cobalt [Fm-3m], freestanding 3-nm-thick (111)-oriented thin film, 15-layer slab at 300 K, current in the [1-21] direction by r2SCAN on rescaled PBEsol geometries (remark: not checked against measurements) => ballistic conductance per unit width at E − E_F = -0.2 eV 42.5 G₀/nm, ballistic conductance per unit width at E − E_F = -0.1 eV 42.3 G₀/nm, ballistic conductance per unit width at E − E_F = +0.1 eV 42.4 G₀/nm, ballistic conductance per unit width at E − E_F = +0.2 eV 43.7 G₀/nm
HCO* → CH* + O* on Si-terminated ZrSi2(021) (c < a < b) by harmonic transition-state theory on RPBE//rev-vdW-DF2 (remark: no saddle was found on the path) => log10 k_fwd (s⁻¹) at 200 °C 5.7, log10 k_fwd (s⁻¹) at 300 °C 7.0, log10 k_fwd (s⁻¹) at 400 °C 8.0, log10 of the reverse reaction rate per site in s⁻¹ at unit coverages and 300 °C -8.7
TiN(111) with a mixed O/OH termination (O:OH = 2:1) filling all sites of the next N layer, N atom (in C12H35HfN4; bonded to 2 C and Hf) of reacted Hf(NEtMe)4 (turned into C12H35HfN4 (with H3 from the slab, on O)), surface coverage 0.62 nm⁻² by PBEsol ΔSCF on r2SCAN+rVV10 geometries (remark: not checked against measurements; an idealized termination; other products may be lower; the hole is probably overscreened in this small cell; a charge-transfer final state, so the main line may lie higher) => core-level N 1s binding-energy shift (relative to N bonded to 2 C and Hf in gaseous Hf(NEtMe)4, after adding the adsorbate-free surface's work function) 0.21 eV
the gas-phase dissociation LaCl2(OtBu)⁻ → LaCl2⁻ + OtBu by ωB97M-V//ωB97X-D3(BJ) (remark: not checked against measurements) => E_diss at 0 K 4.82 eV
InAs(110) clean surface, reaction Ti(NMe2)4 → Ti(NMe2)3* + NMe2* (dissociative adsorption), surface cell area 1.57 nm² by rev-vdW-DF2//r2SCAN+rVV10 (remark: r2SCAN+rVV10 missed its lab check on barriers; a higher saddle may lie on the way; the saddle covers only a later part of the step) => activation barrier relative to the adsorbed state 0.54 eV, ΔE_TS with reactants at infinite separation as reference -0.46 eV, overall reaction barrier, maximum energy rise from any state to a subsequent state 0.54 eV
amorphous gallium zinc oxide with an atomic Ga:Zn ratio of 1:2, Zn atom (bonded to 4 O; 3.07 Å from the defect) at an O vacancy (charge +2; the missing O was bonded to 1 Ga and 2 Zn; nearest metals Zn at 1.7 Å, Ga at 2.6 Å, Zn at 3.1 Å, Zn at 3.2 Å and Ga at 3.3 Å) by LAK on r2SCAN geometries (remark: such values missed their lab check; a learned potential made the glass) => ⁶⁷Zn NMR quadrupolar coupling parameter C_Q 18.5 MHz
Si-Si bond oxidation by peracetic acid in water (Si cluster model Si(OH)3-Si(SiH3)3), 3 extra explicit H2O, [etchant] = 1 M, multistep oxidation pathway by ωB97M-V/SMD//B3LYP-D4 (remark: this method missed its lab check) => gas-phase electronic contribution to ΔG‡ at 25 °C 17.4 kJ mol⁻¹, continuum solvation correction ΔΔG_solv to the free-energy barrier at 25 °C -13.6 kJ mol⁻¹, ΔZPE term of the free-energy barrier ΔG‡ at 25 °C 5.4 kJ mol⁻¹, thermal enthalpy contribution to the Gibbs free energy of activation at 25 °C -2.6 kJ mol⁻¹, entropy term (-TΔS) of the free energy barrier at 25 °C 61.8 kJ mol⁻¹
Ga interstitial at the a-SiO2/a-InGaZnO4 interface, structural model 2, 0.5 Å into the amorphous InGaZnO4 from interface 2, bonded to 5 O at charge +3, bonded to 1 In + 3 O at charge +1 by DFT (r2SCAN) (remark: one site in one model; one charge is only metastable; includes a wider rearrangement of the stack; the defect moves or rebonds away from this site; not converged with the cell's size; its depth differs with its charge; the same calculation in HSE06 missed its lab check) => ε(+3/+2) − E_VBM, a-InGaZnO4 2.93 eV
the transition state in the aqueous cleavage of the Al-As bond of Al(OH)2(H2O)-AsH2 (a cluster model of AlAs) by acid hydrolysis with H3O⁺, 3 further explicit waters, etchant at 1 mol/L, hydrolysis; at this point: Al-As breaks and H transfer by ωB97M-V/SMD//B3LYP-D4 => bond order (Wiberg) of the Al–As linkage to the departing fragment 0.25, IAO-derived charge of the aluminum center 1.48 e, IAO partial charge of the leaving arsenic atom -0.55 e
SiH2CH3 adsorbed on Ru/Si-terminated CsCl-type RuSi(110) precovered with 2.1 tmm per nm², 0.97 nm² cell, tmm: trimethylenemethane by rev-vdW-DF2 (remark: this method missed its lab check on clean surfaces) => E_form (ref. CH4(g), SiH4(g), H2(g)) -1.14 eV, ΔΔE_ads vs. clean surface (positive = weaker binding) 0.03 eV
hydroxylated monoclinic ZrO2 (-111) facet with 4.5 μ-OH groups per nm², surface O atom (bonded to H and Zr, and to Hf of the adsorbate; 0.9 Å above the adsorbate-free surface's top heavy atom) beside intact adsorbed HfCp2Cl2, surface coverage 0.75 nm⁻² by r2SCAN on r2SCAN+rVV10 geometries (remark: partly dissociated, with a bond stretched by over 18%; at best metastable, as a reacted form is lower; a bond of the surface opens) => Bader atomic charge q(O) in the electronic ground state -1.33 e, QTAIM charge of O in the presence of the core hole, including the hole's charge -0.87 e
CuAu-I ordered InGaAs2 [P-4m2], Pd on Ga's site, an ordered alloy, in its lowest form at each charge by DD-r2SCAN (remark: the spin is unsure; not checked against measurements) => (+/0) charge transition level above the VBM 0.05 eV, pressure coefficient of the (+1/0) transition level relative to the valence band maximum -5 meV/GPa, pressure coefficient of the energy separation from the (+1/0) level up to the CBM 104 meV/GPa